Computed values

rhombohedral Sc2GeS [R-3m, rhombohedral], As substituting for S (As_{S}), substituted fraction x = 1/7
functional: r²SCAN+rVV10
mean density of states in a window of roughly ±0.4 eV centred on EF: 0.300 states/eV per atom

Sr2Pd4PAs3 [P-4m2], neutral As vacancy (4-fold site), 40-atom cell
functional: r2SCAN
mean density of states in a window of roughly ±0.4 eV centred on EF: 0.496 states/eV per atom

tetragonal SnGe [P-4m2, tetragonal], neutral Cu in an interstitial position (Cu_{i}), supercell of 32 atoms
functional: r²SCAN+rVV10
mean density of states in a window of roughly ±0.4 eV centred on EF: 0.133 states/eV per atom

TaW2Mo2 [R-3m], Ti substituting for W, 1 in 14
functional: PBEsol
mean density of states in a window of roughly ±0.4 eV centred on EF: 0.462 states/eV per atom

kotulskite (PdTe), Se substituting for Pd (Se_{Pd}), substituted fraction x = 1/16
functional: r2SCAN
mean density of states in a window of roughly ±0.4 eV centred on EF: 0.521 states/eV per atom

tetragonal TiNi2Cu [P4/mmm, tetragonal], Pt substituting for Ni (Pt_{Ni}), 25% Pt doping
functional: r²SCAN-L
mean density of states in a window of roughly ±0.4 eV centred on EF: 0.497 states/eV per atom

tetragonal MnFe9CoPt [P4mm, tetragonal], neutral Fe vacancy defect (Vac_{Fe}) (site 1 of 6), supercell of 24 atoms
functional: r2SCAN
mean density of states in a window of roughly ±0.4 eV centred on EF: 0.674 states/eV per atom
spin polarization near the Fermi level: -59.62 %
cell spin magnetic moment: 58.73 μB
maximum atom-resolved spin moment: 3.371 μB

orthorhombic RuBiPb [Fdd2, orthorhombic]
functional: HSE06
mean density of states in a window of roughly ±0.4 eV centred on EF: 0.464 states/eV per atom

Sr2Au2Ge3 [P21/m], As substituting for Ge (9-fold site), 1 in 12
functional: HSE06
mean density of states in a window of roughly ±0.4 eV centred on EF: 0.224 states/eV per atom

Ta2MoS5Se [Cm]
functional: rVV10
mean density of states in a window of roughly ±0.4 eV centred on EF: 0.608 states/eV per atom
Voigt–Reuss–Hill shear modulus: 30.44 GPa
Young's modulus (Voigt–Reuss–Hill average): 76.68 GPa
νH: 0.260

YW4Cu3O12 [Im-3]
functional: HSE06
mean density of states in a window of roughly ±0.4 eV centred on EF: 0.292 states/eV per atom

orthorhombic Ir2Si [Pnma, orthorhombic], Cu substituting for Si (Cu_{Si}), 25% Cu doping
functional: r2SCAN
mean density of states in a window of roughly ±0.4 eV centred on EF: 0.567 states/eV per atom

tetragonal Ba2In3Ga4Sn [P-4m2, tetragonal], neutral Ga vacancy defect (Vac_{Ga}) (site 3 of 3), supercell of 30 atoms
functional: HSE06
mean density of states in a window of roughly ±0.4 eV centred on EF: 0.309 states/eV per atom

RbAgBr3 [I4/m]
functional: BEEF-vdW
mean density of states in a window of roughly ±0.4 eV centred on EF: 0.320 states/eV per atom

tetragonal Au5Ag [P4/mmm, tetragonal]
functional: AM05
mean density of states in a window of roughly ±0.4 eV centred on EF: 0.301 states/eV per atom

HfZrSbAs [P-6m2], neutral Hf vacancy, 32-atom cell
functional: r2SCAN
mean density of states in a window of roughly ±0.4 eV centred on EF: 0.414 states/eV per atom

Ba4Au3Zn [Pmm2], Ga substituting for Zn, 1 in 4
functional: LDA
mean density of states in a window of roughly ±0.4 eV centred on EF: 0.688 states/eV per atom

tetragonal CuO [P4_2/mmc, tetragonal]
functional: r²SCAN+SOC
mean density of states in a window of roughly ±0.4 eV centred on EF: 0.568 states/eV per atom

Hf3BSe3 [P21/m], neutral B-on-Se antisite (5-fold site), 28-atom cell
functional: TM
remark: doubtful: the average over energy may be far from the value at the Fermi level itself, and can even change the other way
mean density of states in a window of roughly ±0.4 eV centred on EF: 0.257 states/eV per atom

tetragonal Sr2Pd4Ga3Al [P-4m2, tetragonal]
functional: r2SCAN
mean density of states in a window of roughly ±0.4 eV centred on EF: 0.496 states/eV per atom

orthorhombic FeB [Cmcm, orthorhombic], Co substituting for Fe (Co_{Fe}), substituted fraction x = 1/12
functional: LDA
mean density of states in a window of roughly ±0.4 eV centred on EF: 0.730 states/eV per atom
spin polarization near the Fermi level: -48.65 %

orthorhombic CaPtSb [Pnma, orthorhombic], Si substituting for Sb (Si_{Sb}), substituted fraction x = 1/8
functional: v2-sregTM
mean density of states in a window of roughly ±0.4 eV centred on EF: 0.389 states/eV per atom

rhombohedral Nb2AuC [R-3m, rhombohedral]
functional: HSEsol
mean density of states in a window of roughly ±0.4 eV centred on EF: 0.401 states/eV per atom

Pd6BBi2 [Fm-3m]
functional: PBEsol
mean density of states in a window of roughly ±0.4 eV centred on EF: 0.636 states/eV per atom

η-Ti3N2 [R-3m, rhombohedral], C substituting for N (C_{N}), substituted fraction x = 1/14
functional: HSE06
mean density of states in a window of roughly ±0.4 eV centred on EF: 0.320 states/eV per atom

Ni3Cu4 [I4/mmm], neutral Ni vacancy (next to 4 Cu and 8 Ni), 35-atom cell
functional: PBEsol
mean density of states in a window of roughly ±0.4 eV centred on EF: 0.980 states/eV per atom
maximum atom-resolved spin moment: 0.429 μB

tetragonal Ta8CdRh23 [P4/mmm, tetragonal]
functional: TM
mean density of states in a window of roughly ±0.4 eV centred on EF: 0.594 states/eV per atom

monoclinic VPd6Cu2 [C2/m, monoclinic]
functional: r2SCAN
mean density of states in a window of roughly ±0.4 eV centred on EF: 0.830 states/eV per atom

orthorhombic ZrNiGe [Pnma, orthorhombic]
functional: HSE06
mean density of states in a window of roughly ±0.4 eV centred on EF: 0.236 states/eV per atom

orthorhombic La2Pd4InAl3 [C222, orthorhombic], Fe substituting for Al (Fe_{Al}) (5-fold site), substituted fraction x = 1/9
functional: r2SCAN
mean density of states in a window of roughly ±0.4 eV centred on EF: 0.625 states/eV per atom
spin polarization near the Fermi level: -5.43 %
cell spin magnetic moment: 2.922 μB
maximum atom-resolved spin moment: 3.220 μB

TaV2 [P63/mmc], neutral V vacancy (6-fold site), 36-atom cell
functional: r²SCAN+SOC
mean density of states in a window of roughly ±0.4 eV centred on EF: 0.988 states/eV per atom

orthorhombic Ni3Al2 [Fdd2, orthorhombic], Co substituting for Ni (Co_{Ni}) (site 1 of 2), substituted fraction x = 1/18
functional: LDA
mean density of states in a window of roughly ±0.4 eV centred on EF: 0.674 states/eV per atom